formula	symmetry	case	theory	remark	result
gaseous MoCpH(CO)2	-	name: dicarbonyl(cyclopentadienyl)hydridomolybdenum	r2SCAN-D4//ωB97X-D3(BJ)	a ground state's spin is unsure	singlet-to-triplet electronic energy change 0.19 eV
H-covered 4H-SiC(000-1)	-	reaction SiH2(g) + H* → SiH3* (insertion in a surface bond) at a surface C atom, cell cross-section 0.98 nm² parallel to the surface	r2SCAN+rVV10	not checked against measurements; a structure isn't fully relaxed	reactant adsorption energy (negative if bound) -0.49 eV; overall reaction energy, from the separated reactants to the product -3.01 eV
reaction Al(C2H5)2(Cp)* → Al(C2H5)2* + (Cp)* on Al-terminated Al3Ti(110)	-	-	harmonic transition-state theory on RPBE//rev-vdW-DF2	the barrier may be far too high, as the path may not begin at the reactant's lowest pose; DFT didn't follow the whole path; the reactant is unbound in this method, so this means little	200 °C forward rate constant, log10(k/s⁻¹) 10.3; 300 °C forward rate constant, log10(k/s⁻¹) 10.9; 400 °C forward rate constant, log10(k/s⁻¹) 11.3
brookite TiO2(210) (Pbca, free-standing slab, 5 cation layers)	-	bare slab, Miller indices for a 9.2 × 5.4 × 5.1 Å cell	r2SCAN+rVV10	not checked against measurements	diagonal component of the surface stress tensor along the 5.12 Å cell edge (tension positive) -2.96 N/m; surface stress f_⊥ (perpendicular to the 5.12 Å cell edge, positive for tension) 0.09 N/m; magnitude of the surface stress f_xy (x along the 5.12 Å cell edge) 0.00 N/m
quartz (silica)	P3221, #154	carbon replacing oxygen (C_O), μ_tot(q = -1) = 1 μB, μ_tot(q = -2) = 0 μB	HISS + one-dimensional multiphonon theory with HSE06 coupling	one vibration describes it poorly; other routes probably dominate; the repulsion is overstated; such values missed their lab check badly, and real capture can be far faster	electron-capture cross section of the -1 charge state at 300 K, direct multiphonon process 1.2e-21 cm²
Si–Si bond oxidation in Si(SiH3)(OH)2-SiH3 (Si cluster model) by aqueous HO2⁻	-	3 additional explicit water molecules, 1 M etchant, stepwise oxidation	LC-ωPBE-D3(BJ)/SMD//B3LYP-D4	this method missed its lab check; the change with temperature is unreliable	decadic logarithm of the Eyring–Polanyi rate per bond in s⁻¹ at 80 °C with etchant at 1 mol dm⁻³ 5.9
clean GaAs(001) with the c(4×4)β reconstruction	-	reaction AsH3(g) → AsH2* + H* (dissociative adsorption) at the two atoms of one dimer (bare As and bare As), dimer in the middle position of its block, in-plane cell area 1.28 nm²	rev-vdW-DF2//r2SCAN+rVV10	r2SCAN+rVV10 missed its lab check on barriers; other bonds change too	reverse barrier 0.41 eV
ZnO (P63mc) with Mo on 6.25% of the Zn sites (2.6×10²¹ cm⁻³)	-	periodic array of neutral dopants, at the undoped r2SCAN lattice	DFT-r2SCAN	not checked against measurements	spin-orbit-induced change in the band-filling energy E_F − E_c of the undoped host at equivalent rigid-band electron doping 0.000 eV
amorphous Al2O3 surface at a coverage of 7.2 OH per nm²	-	surface O atom (bonded to Cl of the adsorbate; accepting an H bond from O; 0.3 Å below the adsorbate-free surface's top heavy atom) beside reacted ClF3 (split into ClFO (with O from the slab, with no bond to the surface) and 2 × F (on Al)), 0.90 nm⁻² coverage	r2SCAN on r2SCAN+rVV10 geometries	one small patch, and a learned potential made the glass; the surface is metastable, as it has a lower form; other products may be lower; less sure, as electrons probably drifted into a level that the hole pulls down	final-state partial charge on O from Bader analysis, including the charge of the core hole -0.50 e
amorphous In-Ga-Zn oxide (In:Ga:Zn = 2:2:1)	-	O atom (bonded to 1 In, 1 Ga and 2 Zn; 3.61 Å from the defect) at interstitial H (charge +1; as a hydroxyl; nearest metals Ga at 2.4 Å, In at 2.5 Å, Ga at 2.5 Å, Zn at 2.6 Å and Ga at 2.9 Å)	LAK on r2SCAN geometries	such values missed their lab check; a learned potential made the glass	C_Q(¹⁷O) -1.52 MHz
interstitial oxygen at the asymmetric Σ27 grain boundary (1 -4 1)/(-11 -4 5) in body-centred cubic molybdenum (35.4° misorientation)	-	MLFF-screened site, rank 2 out of 87 counting from the most stable, areal solute concentration 0.79 atoms/nm²	PBEsol + Landauer transport	the same calculation in r2SCAN missed its lab check on pure metals' clean boundaries; the solute changed the boundary's structure	solute-induced increase in specific grain boundary resistance 0.054 fΩ m²; RA 0.963 fΩ m²; R̄ (incident from (1 -4 1) grain) 55.1 %; R̄ (incident from (-11 -4 5) grain) 54.5 %; G/A (Landauer) 0.5693 ×10¹⁵ S/m²
gaseous SiHCl	-	name: chlorosilylene	PBE0-D3(BJ)//ωB97X-D3(BJ)	-	vertical ionisation energy (VIE) 9.33 eV; adiabatic ionization energy (AIE) 9.00 eV
the gas-phase dissociative ionization e⁻ + MoCl5(AsH3) → MoCl5 + AsH3⁺ + 2 e⁻	-	-	PBE0-D3(BJ)//ωB97X-D3(BJ)	not checked against measurements	reaction threshold energy from thermochemistry at 0 K 10.18 eV
diamond cubic silicon	Fd-3m, #227	germanium–silicon complex (Ge_Si–Si_i), charge +2, C2v symmetry, atom: the defect's Si, with 9 Si and 1 Ge as neighbours	DFT-r2SCAN	-	Einstein frequency along the stiffest axis (all other atoms fixed) 243 1/cm; single-atom vibrational frequency along the axis of intermediate stiffness with all other atoms frozen 240 1/cm; ν̃_E (softest axis, all other atoms fixed) 240 1/cm; highest single-atom vibrational wavenumber in a 64-site cell with one k-point and all other atoms frozen 244 1/cm
a-Si3N4 with 4.3 NH2/nm² and 4.3 NH/nm²	-	Ga atom (bonded to 3 C, and to N of the surface) of intact adsorbed GaMe3, 0.86 nm⁻² coverage	r2SCAN+rVV10	one small patch, and a learned potential made the glass; the surface is metastable, as it has a lower form	shortest Ga–C bond length 1.98 Å; longest Ga–C bond length 1.99 Å; Ga–N bond length to the surface 2.15 Å; vertical offset Δz from the highest non-H atom of the pre-adsorption surface 0.7 Å
bare (10-10) face of AlN	-	surface Al atom (bonded to 3 N, and to Cl of the adsorbate; level with the adsorbate-free surface's top heavy atom; Al-N 1.78 to 1.90 Å, Al-adsorbate Cl 2.36 Å; one of 2 alike) beside intact adsorbed HfCl4, 1.08 nm⁻² coverage	r2SCAN on r2SCAN+rVV10 geometries	-	ground-state QTAIM charge of Al 2.38 e; final-state partial charge on Al from Bader analysis, including the charge of the core hole 2.61 e